Formula, Symmetry, Case, Theory, Remark, Calculated Eg (rigid opening δ = 1.05 Å) [eV], Calculated Eg (rigid opening δ = 1.4 Å) [eV], Calculated Eg (rigid opening δ = 1.9 Å) [eV], Calculated Eg (rigid opening δ = 2.6 Å) [eV], Calculated Eg (rigid opening δ = 3.6 Å) [eV]
carborundum, P63mc, "decohesion between adjacent (01-12) planes, 4H polytype, a corrugated cut whose sides interlock by 0.10 Å, with C outermost on one side and Si on the other", DFT (r2SCAN), on a k-mesh that may miss the band edges, 0.18, 0.00, 0.07, 0.00, 0.11